First-principles data

Q: What does GGA-PBEsol give for the (100) surface of GaAl4As5 in I-4m2 (4.0 Å film)?
A: The specific surface energy is 0.7 J/m^2.

Task: estimate the r²SCAN result for Nb<sub>3</sub>B<sub>2</sub> (101) in P4/mbm (8.7 Å thick film).
Answer: specific surface energy 3.4 J/m^2

Q: What does GGA-PBEsol give for RbLiO (010) in Pnma (8.7 Å thick film)?
A: The specific surface energy is 0.6 J/m^2.

Q: What does WC give for FeB (001) in Pnma (5.9 Å thick film) (remark: doubtful: it includes the strain energy of another functional's geometry)?
A: The specific surface energy is 3.1 J/m^2.

Task: estimate the GGA-PBEsol result for Sc<sub>3</sub>RhIn<sub>3</sub>Sn<sub>2</sub> (10-10) in P-62m (6.3 Å thick film).
Answer: specific surface energy 0.9 J/m^2

Task: estimate the optB88-vdW result for RuSn (110) in Pm-3m (9.0 Å thick film) (remark: doubtful: it includes the strain energy of another functional's geometry).
Answer: specific surface energy 0.9 J/m^2

Task: estimate the HSE result for pseudobrookite Sc<sub>2</sub>TiO<sub>5</sub> (001) (10.0 Å thick film).
Answer: specific surface energy 1.0 J/m^2

Task: estimate the PET-OMAD-S (machine-learned potential) result for KLiS (100) in P4/nmm (12.8 Å thick film).
Answer: specific surface energy 0.5 J/m^2

Q: What does HSE give for LaCu<sub>2</sub>GaSn (100) in P4/nmm (4.4 Å thick film) (remark: doubtful: it includes the strain energy of another functional's geometry)?
A: The specific surface energy is 1.2 J/m^2.

Task: estimate the GGA-PBEsol result for Ti<sub>5</sub>Nb<sub>2</sub> (001) in C2/c (10.7 Å thick film) (remark: doubtful: the cells may differ in a second way, such as a distortion that only some of them made, so their differences needn't come from the stated change).
Answer: specific surface energy 2.2 J/m^2

Q: What does WC give for ordered In<sub>0.5</sub>Al<sub>0.5</sub>Se (100) in P-1 (4.9 Å thick film) (remark: doubtful: it includes the strain energy of another functional's geometry)?
A: The specific surface energy is 0.2 J/m^2.

Q: What does LDA give for the (110) surface of Pd2ZnIn in Fm-3m (6.7 Å film)?
A: The specific surface energy is 1.2 J/m^2.